Simulation summary

AuCs₂F (R3̄m)
functional: SCAN
heat of formation: -1.59 eV/atom